| compound | symmetry | theory | remark | result |
|---|---|---|---|---|
| Hg10Zn6BeTcO18 | P1 | DFT-r2SCAN | the magnetic order is undecided | largest local moment 1.67 μ_B; magnetisation μ0M 0.06 T; energy gain of the FM state over the most stable alternative spin configuration -1 meV per magnetic atom |
| CaLaAlSiO6 (100) surface | F-43m | DFT-r2SCAN | may be polar | E_surf 1.71 J/m2 |